First-principles data

Formula  Theory  Shortest nearest-neighbor distance across the interface [Å]  Interface dipole potential [eV]
Fe<sub>2</sub>B(101) [I4/mcm]/GeTe(110) [Fm-3m] junction  r2SCAN+rVV10  2.14  -0.547